Calculated properties

r2SCAN predicts that a neutral vacant Pb site (Va_Pb) in alpha-Na2MgPb (32-atom simulation cell) (remark: doubtful: the moment doesn't fit the electron count, so bands are partly filled on this k-mesh) has a total spin moment per cell of 1.118 μ_B and a max. atomic spin moment ms of 0.020 μ_B.
PBE+D4 predicts that Bi on the Mg site (Bi_Mg) in MgF2 (magnesium difluoride) (space group Imma) (1-in-8 replacement) has a total spin moment per cell of 1 μ_B and a max. atomic spin moment ms of 0.996 μ_B.
PBEsol predicts that the neutral B self-interstitial (B_i) in GaBSb2 (space group P-4m2) (32-atom simulation cell) has a total spin moment per cell of 0.997 μ_B and a max. atomic spin moment ms of 0.122 μ_B.
PBE predicts that a neutral vacant Ge site (Va_Ge) (site 2 of 2) in SnGe2SiO8 (space group Pmmm) (36-atom simulation cell) (remark: doubtful: the moment doesn't fit the electron count, so bands are partly filled on this k-mesh) has a total spin moment per cell of 3.31 μ_B and a max. atomic spin moment ms of 0.515 μ_B.
PBEsol predicts that a neutral vacant Hf site (Va_Hf) (7-fold site) in CdHfO3 (cadmium hafnate) (space group Cm) (30-atom simulation cell) (remark: doubtful: the moment doesn't fit the electron count, so bands are partly filled on this k-mesh) has a total spin moment per cell of 2.672 μ_B and a max. atomic spin moment ms of 0.433 μ_B.
r²SCAN+rVV10 predicts that Sn on the Cr site (Sn_Cr) in CuCrS2 (copper chromium disulfide) (space group R3m) (1-in-7 replacement) has a total spin moment per cell of 17 μ_B and a max. atomic spin moment ms of 2.712 μ_B.
PBE gives a neutral H interstitial in Na3K2F5 (space group R-3m) (30-atom cell) a total spin moment per cell of 1 μ_B and a max. atomic spin moment ms of 0.362 μ_B.
PBE gives a neutral vacant O site (Va_O) (site 1 of 4) in BaSrTi2O6 (BST 50/50) (space group P4mm) (30-atom simulation cell) (remark: doubtful: the moment doesn't fit the electron count, so bands are partly filled on this k-mesh) a total spin moment per cell of 1.407 μ_B and a max. atomic spin moment ms of 0.155 μ_B.
LDA predicts that C on the N site (C_N) (site 2 of 4) in YSc2N3 (space group Pmmm) (1-in-12 replacement) (remark: doubtful) has a total spin moment per cell of 0.410 μ_B and a max. atomic spin moment ms of 0.166 μ_B.
SCAN predicts that As on the S site (As_S) in KYS2 (space group R-3m) (25% As-doped) (remark: doubtful: the moment doesn't fit the electron count, so bands are partly filled on this k-mesh) has a total spin moment per cell of 0.673 μ_B and a max. atomic spin moment ms of 0.295 μ_B.
PBE predicts that Ga substituting for Zn (site 3 of 3) in CdZn3O4 (space group P3m1) (under +0.75% of biaxial strain in the (0001) plane, 16.7% Ga) (remark: doubtful) has a total spin moment per cell of 0.149 μ_B and a max. atomic spin moment ms of 0.027 μ_B.
PBE gives a neutral Cd vacancy in CdHgTe2 (space group R3m) (28-atom cell) a total spin moment per cell of 0.047 μ_B and a max. atomic spin moment ms of 0.004 μ_B.
PBE predicts that B on the Si site (B_Si) in Mg2SnSiN4 (space group I-4) (1-in-4 replacement) has a total spin moment per cell of 0.999 μ_B and a max. atomic spin moment ms of 0.126 μ_B.
vdW-DF-cx gives a neutral vacant Pd site (Va_Pd) in K2PdCl4 (potassium chloropalladite) (space group P4/mmm) (biaxially strained by +0.75% in the (001) plane, cell of 28 atoms) a total spin moment per cell of 2 μ_B and a max. atomic spin moment ms of 0.317 μ_B.
PBE gives N substituting for O (site 1 of 2) in GeSiO4 (space group C2221) (12.5% N) a total spin moment per cell of 1 μ_B and a max. atomic spin moment ms of 0.562 μ_B.
AM05 gives a neutral Ni-on-Zr antisite (Ni_Zr) in AuBe5-type ZrNi5 (24-atom simulation cell) a total spin moment per cell of 1.897 μ_B and a max. atomic spin moment ms of 0.318 μ_B.
PBEsol predicts that Zn on the Mn site (Zn_Mn) in RbMnSb (space group P4/nmm) (biaxially strained by -1.5% in the ordered crystal's own (001) plane, 1 out of 8) has a total spin moment per cell of 5.002 μ_B and a max. atomic spin moment ms of 3.806 μ_B.
r2SCAN gives S on the I site (S_I) in a sheet of ZnI2 (zinc(II) iodide) (1-in-24 replacement) a total spin moment per cell of 1 μ_B and a max. atomic spin moment ms of 0.457 μ_B.
TPSS gives N on the O site (N_O) (site 1 of 3) in Ta2O5 (ditantalum pentoxide) (space group Cmmm) (20% N-doped) a total spin moment per cell of 1 μ_B and a max. atomic spin moment ms of 0.690 μ_B.
PBEsol predicts that In on the Zn site (In_Zn) (site 1 of 4) in MgBeZn4Se6 (space group P3m1) (1-in-12 replacement) (remark: doubtful: the moment doesn't fit the electron count, so bands are partly filled on this k-mesh) has a total spin moment per cell of 0.875 μ_B and a max. atomic spin moment ms of 0.203 μ_B.
LDA gives C on the N site (C_N) (site 1 of 2) in beta-trisilicon tetranitride (1-in-16 replacement) (remark: doubtful) a total spin moment per cell of 0.500 μ_B and a max. atomic spin moment ms of 0.182 μ_B.
PBE predicts that a neutral vacant Ga site (Va_Ga) in In2GaAlN4 (space group I-42m) (32-atom simulation cell) has a total spin moment per cell of 1 μ_B and a max. atomic spin moment ms of 0.182 μ_B.
r²SCAN+rVV10 gives Ti on the Al site (Ti_Al) (site 3 of 3) in AlGaN2 (space group P3m1) (16.7% Ti-doped) (remark: doubtful: the moment doesn't fit the electron count, so bands are partly filled on this k-mesh) a total spin moment per cell of 0.654 μ_B and a max. atomic spin moment ms of 0.456 μ_B.
PBE predicts that a neutral vacant Hf site (Va_Hf) (site 1 of 2) in Hf2GeSiO8 (space group I-4) (24-atom simulation cell) has a total spin moment per cell of 4 μ_B and a max. atomic spin moment ms of 0.608 μ_B.
PBEsol predicts that Mn on the Cu site (Mn_Cu) in cuprite red copper oxide (1-in-32 replacement) (remark: doubtful: the moment doesn't fit the electron count, so bands are partly filled on this k-mesh) has a total spin moment per cell of 4.242 μ_B and a max. atomic spin moment ms of 3.216 μ_B.
PBE+rVV10L gives CoRu7Ge4Si4 (space group P1) (closely spaced dopants) a total spin moment per cell of 2 μ_B and a max. atomic spin moment ms of 0.816 μ_B.
PBE+D3(BJ) predicts that Pb on the Ga site (Pb_Ga) (site 2 of 3) in InGa3Se4 (space group P3m1) (1-in-12 replacement) (remark: doubtful: the moment doesn't fit the electron count, so bands are partly filled on this k-mesh) has a total spin moment per cell of 0.556 μ_B and a max. atomic spin moment ms of 0.076 μ_B.
r²SCAN+rVV10 predicts that S substituting for N in w-BN (space group P63mc) (1 in 36) (remark: doubtful: the moment doesn't fit the electron count, so bands are partly filled on this k-mesh) has a total spin moment per cell of 0.778 μ_B and a max. atomic spin moment ms of 0.038 μ_B.
PBE+D3(BJ) gives a neutral vacant Al site (Va_Al) in α-sodium aluminum dioxide ((0001) biaxial strain ε = +1.2% (indexed on the ordered crystal's axes), 28 atoms per cell) a total spin moment per cell of 3 μ_B and a max. atomic spin moment ms of 0.451 μ_B.
PBEsol predicts that Co on the Al site (Co_Al) in α-aluminium trifluoride (1-in-8 replacement) has a total spin moment per cell of 4 μ_B and a max. atomic spin moment ms of 3.135 μ_B.
PBEsol predicts that I on the Se site (I_Se) in marcasite-type iron diselenide (space group Pnnm) (1-in-16 replacement) (remark: doubtful: the moment doesn't fit the electron count, so bands are partly filled on this k-mesh) has a total spin moment per cell of 0.869 μ_B and a max. atomic spin moment ms of 0.145 μ_B.
PBE gives the neutral F self-interstitial (F_i) in NaAuF4 (sodium tetrafluoroaurate(III)) (space group I4/mcm) (24-atom simulation cell) a total spin moment per cell of 0.990 μ_B and a max. atomic spin moment ms of 0.308 μ_B.